Simulation summary

## orthorhombic Ag2 S1 (space group P2₁2₁2₁, orthorhombic), wavelength: 633, thickness: 10
r2SCAN results
remark: only rough, in a semimetal
ratio of the second-greatest to the greatest of the three principal plasma energies: 0.69

## tetragonal Ba3 N1 Sn1 (space group P4/mmm, tetragonal)
HSE06 results
volume: 33.9 Å³ per atom